First-principles data

amorphous In-Zn oxide (In:Zn = 1:1), O atom (neighbours Zn at 2.04 Å (which has 4 O), Zn at 2.05 Å (4 O), Zn at 2.07 Å (4 O), In at 2.07 Å (4 O); 2.31 Å from the defect) at an O vacancy (charge +2; the missing O was bonded to 2 In and 2 Zn; nearest metals In at 2.1 Å, In at 2.2 Å, Zn at 2.4 Å, Zn at 2.7 Å and Zn at 3.3 Å) by DFT (r2SCAN) (remark: such values missed their lab check; a learned potential made the glass) => NQCC C_Q for ¹⁷O -4.22 MHz, electric field gradient asymmetry parameter 0.18
the first transition state in the aqueous cleavage of the Si-O bond of SiF3-OAl(OH)3⁻ (a cluster model of a silicate of Al) by F⁻, 3 further explicit waters, etchant at 1 mol/L, associative path; at this point: Si-F forms by ωB97M-V/SMD//B3LYP-D4 (remark: continuum solvation is poor at so high a charge) => Si(central)–O(leaving) Wiberg index 0.89, intrinsic atomic orbital partial charge on the central silicon atom 2.08 e, net atomic charge of the leaving O from IAO population analysis -1.06 e, WBI of the forming Si–F bond 0.10
bulk layered hexagonal (P63/mmc) ZnO by PBEsol on r2SCAN+rVV10 geometries (remark: not checked against measurements) => energy difference ΔE relative to the bulk P63mc wurtzite polymorph 122.7 meV per cation
W on Ga's site with added F near the interface of amorphous HfO2 on amorphous InGaZnO4, 6.1 Å into the amorphous InGaZnO4 from interface 1 by DFT (r2SCAN) (remark: one site in one model; includes a wider rearrangement of the stack; an unsure charge correction; not checked against measurements) => binding energy (positive if bound) relative to interstitial F 5.0 Å into the amorphous InGaZnO₄, Fermi level at the VBM of amorphous InGaZnO₄ -0.03 eV, F binding energy relative to interstitial F 5.0 Å into a-InGaZnO₄, positive if bound, E_F at midgap of a-InGaZnO₄ -0.03 eV, binding energy (positive if bound) relative to interstitial F 5.0 Å into the amorphous InGaZnO₄, Fermi level at the CBM of amorphous InGaZnO₄ -0.03 eV
Ti₂CN (I4₁/amd), vacancy-mediated bismuth diffusion, ordered alloy, substitutional on the Ti site, paired with a Ti vacancy by PBEsol on r2SCAN geometries (remark: the same calculation in r2SCAN missed its lab check; diffusion in real samples may be far faster) => activation energy of diffusion with equilibrium vacancies, referenced to bulk Ti 9.97 eV
(001)-oriented polar orthorhombic HfO₂ (space group Pca2_1) between short-circuited tungsten-terminated WN(0001) electrodes, single-domain film of 8 cation layers, sharp interfaces, WN (NiAs structure) strained to the film lattice, P relative to cubic fluorite by PBEsol on r2SCAN+rVV10 geometries (remark: not checked against measurements; the electrode is strained by up to 6.7%) => through-thickness electric field in the film (positive along P, negative against it) 2.7 MV/cm
substitutionally In-doped MgZnO₂ (Pmc21, 6.25% of Mg sites, 1.3×10²¹ cm⁻³), atomically ordered alloy, neutral dopants on a regular lattice, r2SCAN cell of the dopant-free crystal, SOC off by HSE06 on r2SCAN geometries (remark: not checked against measurements) => ΔE_VBM (doped minus undoped, host cores aligned) -0.045 eV, remaining spectral weight at the top of the valence band 98 %, atom-projected weight of In at the valence band edge E_V 0.3 %, CBM shift upon doping, with host-core alignment -0.440 eV, spectral weight retained by the conduction band edge 93 %, percentage contribution of indium to the conduction band minimum (CBM) 11 %
reaction of the HF₂⁻ anion with TaO(OH)₂–OTaO(OH)₂ (model compound for Ta₂O₅) that cleaves the Ta–O linkage in water, 1 M etchant, no further explicit water, pathway beginning with the metal binding the incoming group by PBE0-D3(BJ)/SMD//B3LYP-D4 (remark: this method missed its lab check; the change with temperature is unreliable; rough, as its top isn't a saddle; the metal has fewer neighbors than in many solids, so may react far more easily than its film; the metal may hold too few waters; with so few waters the barrier may be far off; ωB97M-V's barriers on metals are below measured ones; forms with a further bridge, which can be much lower, were left out) => log10 of the Eyring rate constant per bond (s⁻¹) at 80 °C and 1 M etchant 6.3
step CH₃CH₂OH* → CH₃CH₂O* + H* on hfac-precovered Ru(0001) (1.3 hfac/nm²), 1.59 nm² cell, hfac: hexafluoroacetylacetonate by r2SCAN+rVV10//rev-vdW-DF2 (remark: the same calculation in rev-vdW-DF2 missed its lab check on clean surfaces' barriers; the barrier may be too high, as the path starts above the reactants' lowest state) => E_TS − E_IS, with the adsorbed reactant as initial state 1.24 eV, E_a,rev (from separately adsorbed products) 1.75 eV
[Bi(NH₃)₂(H₂O)₆]^3+ + NH₃ <=> [Bi(NH₃)₃(H₂O)₅]^3+ + H₂O (aqueous) by ωB97M-V/SMD//B3LYP-D4 with no outer waters (remark: this method missed its lab check; the method's mean absolute error on like measurements is 9.3 log units) => log10 of the complex formation constant at 25 °C 4.1, ΔG°_rxn(25 °C) -23.2 kJ mol⁻¹
CH₃CHOH on (111)-oriented rhodium with a preadsorbed MeCp density of 1.9 × 10¹⁴ cm⁻², slab area 1.57 × 10⁻¹⁴ cm² per cell by optB88-vdW//rev-vdW-DF2 (remark: the same calculation in rev-vdW-DF2 missed its lab check on clean surfaces) => E_form (ref. CH₄(g), H₂O(g), H₂(g)) 1.34 eV
antipolar orthorhombic (Pbca) HfO2 with Si on 6.25% of the cation sites and Sn on 6.25% of the cation sites, stress-free, one quasi-random Hf28Si2Sn2O64 cell by DFT (r2SCAN) (remark: not checked against measurements; the polar phase is strongly distorted) => energy relative to the polar o-phase (Pca2_1) 34.0 meV per formula unit
the aqueous cleavage of the Si-N bond of SiF3-N(SiH3)2 (a cluster model of silicon nitride) by F⁻, no further explicit waters, etchant at 1 mol/L, associative path by PBE0-D3(BJ)/SMD//B3LYP-D4 (remark: this method missed its lab check; rough, as its top isn't a saddle; with so few waters the barrier may be far off; ωB97M-V's Si-N barriers are far below those from measured etch rates) => free energy of activation ΔG_act (25 °C, max. rise from reactants or any prior minimum) 161.8 kJ mol⁻¹, log10 of the Eyring rate constant per bond (s⁻¹) at 25 °C and 1 M etchant -15.6
bare RuO2(110), ordered monolayer of the thiol C6H6S (R-SH → RS* + H*, R = phenyl, H* on a surface anion), 5.1 molecules per nm², 2 per cell by r2SCAN+rVV10 on rev-vdW-DF2 geometries (remark: not checked against measurements; r2SCAN+rVV10's magnetism here may be an artefact; without spin, though the layer may be magnetic) => monolayer formation energy per molecule from the uncoated substrate and the vapor (negative values favorable) -2.18 eV
polar orthorhombic (Pca21) Hf₀.₂₅Zr₀.₇₅O₂ with Sc on 6.25% of the cation sites and compensating vacancies on 1.56% of the O sites, at zero stress, one Zr₂₃Hf₇Sc₂O₆₃ SQS realization, spatially uniform switching, roles of polar and spacer layers exchanged by DFT-LDA (remark: the same calculation in r2SCAN+rVV10 missed its lab check; real films switch at far lower fields) => intrinsic coercive field from the maximum slope of the switching path, forward 9.4 MV/cm, intrinsic E_c from the steepest slope of the path (backward) 8.1 MV/cm
HfO₂:Er (6.25 cat%) in the monoclinic P21/c phase with compensating V_O on 1.56% of sites, coherent with the (001) plane of the polar phase at 0% biaxial strain, in its own most stable orientation, one SQS supercell (Hf₃₀Er₂O₆₃) by r2SCAN+rVV10 (remark: not checked against measurements) => film energy relative to the polar orthorhombic phase (Pca2_1) film -26.1 meV per formula unit